Compound & Symmetry & Case & Functional & Result \\
\hline
Sm$_{2}$Mo$_{3}$O$_{12}$ (samarium molybdate) & #15 & - & DFT (r2SCAN) & compression modulus 76 GPa \\
K4Np3S8 & R-3m & 237Np Mössbauer spectrum & r2SCAN+rVV10 & chemical isomer shift of neptunium with respect to NpAl$_{2}$ -2 mm/s \\
C$_{10}$H$_{10}$Br$_{4}$Cl$_{2}$CuN$_{2}$ & #15 & - & r2SCAN+rVV10 & average QTAIM charge of N -1.36 e; average QTAIM charge of H 0.23 e; average QTAIM charge of Cu 0.78 e; average QTAIM charge of C 0.24 e; average QTAIM charge of Br -0.59 e; average QTAIM charge of Cl -0.18 e \\
BaRh$_{2}$Sn$_{2}$ & #70 & - & DFT (r2SCAN) & imaginary part of the interband dielectric function at 3 eV 7.3; imaginary part of the interband dielectric function at 5 eV 7.0 \\
Ca$_{3}$Cu$_{4}$Ge$_{4}$ & #71 & - & DFT (r2SCAN) & elastic tensor component C$_{44}$ 36.8 GPa; elastic tensor component C$_{55}$ 35.5 GPa; elastic tensor component C$_{66}$ 32.9 GPa \\
Rb$_{2}$W$_{2}$O$_{7}$ (rubidium ditungstate) & #14 & - & DFT (r2SCAN) & electron mass 2° off the [10−1] direction 1.0 m_e; electron mass 26° off the [101] direction 1.2 m_e \\
ScZrAg & #63 & - & DFT (r2SCAN) & imaginary part of the interband dielectric function at 0.5 eV 65; imaginary part of the interband dielectric function at 0.75 eV 41; imaginary part of the interband dielectric function at 1 eV 39; imaginary part of the interband dielectric function at 1.25 eV 33; imaginary part of the interband dielectric function at 1.5 eV 27; imaginary part of the interband dielectric function at 2 eV 19 \\
LaCuPF & #129 & - & DFT (r2SCAN) & imaginary part of the interband dielectric function at 3 eV 15; imaginary part of the interband dielectric function at 5 eV 5.7 \\
Sc5MgRh4 & P4/mmm & - & DFT (r2SCAN) & wavelength of the reflectance dip 410 nm; R$_{min}$ at the reflectivity dip 30 % \\
CuZr$_{6}$N$_{4}$ & #63 & - & DFT (r2SCAN) & DOS(E$_{F}$) 0.32 per eV per atom \\
Ir$_{4}$Pt & #87 & - & DFT (r2SCAN) & absorption cross section per particle volume (C$_{abs}$/V) for a small sphere immersed in water, 400 to 700 nm 7.3 μm²/μm³; absorption cross section per particle volume (C$_{abs}$/V) for a small sphere immersed in water, 700 to 1350 nm 1.7 μm²/μm³ \\
CaLa3Ir & C2 & - & DFT (r2SCAN) & average QTAIM charge of Ca 1.14 e; average QTAIM charge of La 0.45 e; average QTAIM charge of Ir -2.50 e \\